We ran r²SCAN+rVV10 on alpha-indium(I) chloride (P2₁3, cubic) and found that its shear modulus is 5.9 GPa, its Young's modulus E is 16.2 GPa, its Poisson's coefficient ν is 0.37, its crystal density is 4.45 g cm⁻³, its bulk modulus under hydrostatic loading is 20.4 GPa and its universal anisotropy factor AU is 0.69. When InCl (P213) is measured, the density is 4180 kg/m³, or 4.18 g/cm³ (298 K).
We ran r2SCAN meta-GGA on Sc₂Nb₃Si₄ (P2₁/c, monoclinic) and found that its bare plasma frequency ωpl is 2.43 eV, its square root of the mean-square Fermi velocity is 3.00 ×10⁵ m/s, its bulk resistivity × electron mean free path is 26.6 ×10⁻¹⁶ Ω m², its minimum plasma frequency is 2.22 eV, its largest intraband plasma frequency is 2.66 eV and its best-axis ρλ is 22.6 ×10⁻¹⁶ Ω m².
When IrTeSe (P3m1, trigonal) is calculated with r²SCAN+rVV10, the partial DOS of Ir 5d states at EF per eV and Ir atom is 0.63, the partial DOS of Te 5s states at EF per eV and Te atom is 0.016, the partial DOS of Te 5p states at EF per eV and Te atom is 0.55 and the partial DOS of Se 4p states at EF per eV and Se atom is 0.68.
We ran r2SCAN meta-GGA on YAgSnSe₃ (Cmcm, orthorhombic) and found that its DOS effective mass md* of the conduction band is 1.1 m₀, its electron effective density of states (Nc) at 300 K is 2.9e+19 cm^-3, its ΔE to next CB is 0.52 eV, its effective hole mass is 0.96 m₀, its effective hole mass for density of states calculations is 1.3 m₀ and its NV (300 K) is 3.9e+19 cm^-3.
When In₂Mo₃O₁₂ (indium molybdate) (Pbcn, orthorhombic) is calculated with r2SCAN meta-GGA, the energy separation between the two highest valence bands is 0.00 eV.
When Nb₅B₂P (I4/mcm, tetragonal) is calculated with r2SCAN meta-GGA, the electric field gradient (EFG) Vzz at boron nuclei is 0.59 ×10²¹ V/m², the boron electric field gradient (EFG) asymmetry parameter is 0.44, the absolute value of the nuclear quadrupole coupling constant of boron is 0.578 MHz, the highest B NQR frequency is 0.298 MHz, the electric field gradient (EFG) Vzz at phosphorus nuclei is 2.57 ×10²¹ V/m² and the phosphorus electric field gradient (EFG) asymmetry parameter is 0.00.
When La3Ge3Cl2 (C2/m) is calculated with r²SCAN+rVV10, the average Bader charge of La is 1.57 e, the average Bader charge of Ge is -1.03 e and the average Bader charge of Cl is -0.81 e.
When Ba3ScIn4 (P4/mmm) is calculated with r2SCAN meta-GGA, the Ba 5p orbital occupancy per atom is 5.9, the EF-referenced center of mass of the occupied Ba 5p partial DOS is -13.99 eV, the Sc 3d orbital occupancy per atom is 1.7, the EF-referenced center of mass of the occupied Sc 3d partial DOS is -1.52 eV, the In 5s orbital occupancy per atom is 1.5 and the EF-referenced center of mass of the occupied In 5s partial DOS is -5.05 eV.
When C3H7NO2 (P212121) is calculated with r²SCAN+rVV10, the electric field gradient (EFG) Vzz at nitrogen nuclei is -3.23 ×10²¹ V/m², the nitrogen electric field gradient (EFG) asymmetry parameter is 0.90, the absolute value of the nuclear quadrupole coupling constant of nitrogen is 1.60 MHz and the highest N NQR frequency is 1.56 MHz.
We ran r²SCAN+U on CdCoPuO₆ (P3̄1c, trigonal) and found that its magnitude of the spin contribution to the plutonium magnetic moment in the presence of SOC is 1.17 μ_B.
When K2GeSeS2 (C2/m) is calculated with r²SCAN+rVV10, the formation energy is -1.08 eV per atom.
When SrPtGa (Pnma) is calculated with r2SCAN meta-GGA, the CIE L* is 76, the CIELAB a* is -4, the CIELAB yellow-blue coordinate b* is 4 and the CIELAB chroma C* is 6.
When Cs₃MnCl₆ (I4/mmm, tetragonal) is calculated with r²SCAN+U+rVV10, the ab-plane effective electron mass is 1.5 m₀ and the electron mass parallel to the c-axis is 47 m₀.
We ran r2SCAN meta-GGA on Ta₃CrB₈ (P6/mmm, hexagonal) and found that its bare plasma frequency ωpl is 5.33 eV, its square root of the mean-square Fermi velocity is 6.64 ×10⁵ m/s, its bulk resistivity × electron mean free path is 12.2 ×10⁻¹⁶ Ω m², its minimum plasma frequency is 4.10 eV, its largest intraband plasma frequency is 5.85 eV and its best-axis ρλ is 10.2 ×10⁻¹⁶ Ω m².
When RbLiHgF₄ (P2₁/m, monoclinic) is calculated with r2SCAN meta-GGA, the energy separation between the two highest valence bands is 0.00 eV.
When CuI2Cl (P21/m) is calculated with HSE06 hybrid DFT, the theoretical E_gap is 1.57 eV.